Computed values

Calculations on IrEuSr3O6 (space group R-3c) with DFT (r2SCAN) yield a nearest neighbours (Ir–O) of 2.09 Å, a nearest neighbours (Eu–O) of 2.35 Å and a nearest neighbours (Sr–O) of 2.55 Å.
Calculations on MnF3 (space group P-1) with r²SCAN+U yield a nearest neighbours (Mn–F) of 1.82 Å.
With r²SCAN+rVV10, we obtain for C28H26CuN4O10 (space group P-1) a nearest neighbours (N–Cu) of 1.97 Å.
With DFT (r2SCAN), we obtain for RhBa (space group Cmcm) a nearest neighbours (Rh–Rh) of 2.44 Å and a nearest neighbours (Ba–Rh) of 3.11 Å.
With r²SCAN+rVV10, we obtain for Tb3PmNa4Te8 (space group R-3m) a nearest neighbours (Tb–Te) of 3.09 Å, a nearest neighbours (Pm–Te) of 3.14 Å and a nearest neighbours (Na–Te) of 3.18 Å.
With DFT (r2SCAN), we obtain for Al3CuLa2 (space group P6_3/mmc) a nearest neighbours (Cu–Al) of 2.73 Å and a nearest neighbours (La–La) of 3.05 Å.
Calculations on DyPtAs (space group P63/mmc) with DFT (r2SCAN) yield a nearest neighbours (Pt–As) of 2.48 Å, a nearest neighbours (Dy–Pt) of 3.02 Å and a nearest neighbours (Dy–As) of 3.04 Å.
With r²SCAN+rVV10, we obtain for C28H28CuN2O8 (space group P-1) a nearest neighbours (H–O) of 0.99 Å, a nearest neighbours (H–C) of 1.08 Å, a nearest neighbours (C–O) of 1.27 Å, a nearest neighbours (N–C) of 1.34 Å, a nearest neighbours (C–C) of 1.38 Å and a nearest neighbours (Cu–O) of 1.96 Å.
Calculations on FeSr2SbO6 (space group C2/m) with r²SCAN+U yield a nearest neighbours (Sb–O) of 1.98 Å, a nearest neighbours (Fe–O) of 2.01 Å and a nearest neighbours (Sr–O) of 2.54 Å.
Calculations on TiInK2Br6 (space group P-1) with r²SCAN+U+rVV10 yield a nearest neighbours (Ti–Br) of 2.56 Å, a nearest neighbours (In–Br) of 3.13 Å and a nearest neighbours (K–Br) of 3.27 Å.
Calculations on La4SnSb2 (space group I-42d) with r²SCAN+rVV10 yield a nearest neighbours (La–Sb) of 3.22 Å and a nearest neighbours (La–Sn) of 3.23 Å.
With r²SCAN+U, we obtain for PbCuOsO5 (space group C2/c) a nearest neighbours (Os–O) of 1.82 Å, a nearest neighbours (Cu–O) of 1.94 Å and a nearest neighbours (Pb–O) of 2.42 Å.
With DFT (r2SCAN), we obtain for Ru3SmBa4O12 (space group Cm) a nearest neighbours (Ru–O) of 1.91 Å, a nearest neighbours (Sm–O) of 2.26 Å and a nearest neighbours (Ba–O) of 2.73 Å.
Calculations on InCa3Sb3 (space group Pnma) with r²SCAN+rVV10 yield a nearest neighbours (In–Sb) of 2.85 Å and a nearest neighbours (Ca–Sb) of 3.12 Å.
Calculations on FrCl5 (space group C2/m) with r²SCAN+rVV10 yield a nearest neighbours (Cl–Cl) of 2.06 Å and a nearest neighbours (Fr–Cl) of 3.58 Å.
Calculations on Co2ZrSc (space group P4/mmm) with DFT (r2SCAN) yield a nearest neighbours (Sc–Co) of 2.75 Å and a nearest neighbours (Zr–Co) of 2.75 Å.
Calculations on C13H13ClFNO6 (space group P2_1) with r²SCAN+rVV10 yield a nearest neighbours (C–H) of 1.08 Å, a nearest neighbours (C–O) of 1.21 Å, a nearest neighbours (O–N) of 1.22 Å, a nearest neighbours (C–F) of 1.38 Å, a nearest neighbours (C–C) of 1.39 Å and a nearest neighbours (C–Cl) of 1.74 Å.
Calculations on Hf2CrS4 (space group C2/m) with DFT (r2SCAN) yield a nearest neighbours (Cr–S) of 2.48 Å and a nearest neighbours (Hf–S) of 2.53 Å.
With r²SCAN+rVV10, we obtain for KGdSiS4 (space group P21) a nearest neighbours (Si–S) of 2.09 Å, a nearest neighbours (Gd–S) of 2.79 Å and a nearest neighbours (K–S) of 3.18 Å.
With r²SCAN+rVV10, we obtain for Eu3US6 (space group R-3) a nearest neighbours (U–S) of 2.61 Å and a nearest neighbours (Eu–S) of 2.84 Å.
With DFT (r2SCAN), we obtain for RhCoW2 (space group I4/mmm) a nearest neighbours (Co–Rh) of 2.69 Å and a nearest neighbours (W–W) of 2.69 Å.
Calculations on BeCu2GeS4 (space group I-42m) with DFT (r2SCAN) yield a nearest neighbours (Be–S) of 2.14 Å, a nearest neighbours (Ge–S) of 2.26 Å and a nearest neighbours (Cu–S) of 2.27 Å.
Calculations on Nb2NiCa2O8 (space group C2/c) with r²SCAN+U yield a nearest neighbours (Nb–O) of 1.85 Å, a nearest neighbours (Ni–O) of 2.08 Å and a nearest neighbours (Ca–O) of 2.21 Å.
With DFT (r2SCAN), we obtain for Ti4Pd4Au (space group I4/mmm) a nearest neighbours (Pd–Pd) of 2.76 Å and a nearest neighbours (Ti–Au) of 2.77 Å.